Calculated properties

Formula & Symmetry & Functional & Result & lab value \\
\hline
Ba3Ti2O6 & I4/mmm & PBEsol+DMFT at 600 K, paramagnetic & ratio of the DMFT effective mass to the band mass 1.47; DMFT-calculated electronic heat capacity coefficient per f.u. 17.2 mJ/(mol K²); equal-time local moment from DMFT 1.303 Bohr magnetons; long-time μ_loc (DMFT) 0.29 Bohr magnetons; energy gap from paramagnetic DMFT 0.0 eV & - \\
ε-tantalum nitride & P-62m & r2SCAN+DMFT at 600 K, paramagnetic & ratio of the DMFT effective mass to the band mass 1.04; DMFT-calculated electronic heat capacity coefficient per f.u. 0.4 mJ/(mol K²); equal-time local moment from DMFT 1.578 Bohr magnetons; long-time μ_loc (DMFT) 0.06 Bohr magnetons; energy gap from paramagnetic DMFT 0.0 eV & band gap 0 eV (ε, hexagonal, a metal, no gap) \\
NbSr2O4 & I4/mmm & PBEsol+DMFT at 600 K, paramagnetic & ratio of the DMFT effective mass to the band mass 1.46; DMFT-calculated electronic heat capacity coefficient per f.u. 14.3 mJ/(mol K²); maximum root-mean-square z component of the instantaneous local moment in DMFT 1.49 Bohr magnetons; maximum single-axis long-lived local moment of the paramagnetic phase from DMFT 0.38 Bohr magnetons; energy gap from paramagnetic DMFT 0.0 eV & - \\
Sr2IrN2 & I4/mmm & PBEsol+DMFT at 600 K, paramagnetic & ratio of the DMFT effective mass to the band mass 1.24; DMFT-calculated electronic heat capacity coefficient per f.u. 13.3 mJ/(mol K²); equal-time local moment from DMFT 1.301 Bohr magnetons; long-time μ_loc (DMFT) 0.29 Bohr magnetons; energy gap from paramagnetic DMFT 0.0 eV & - \\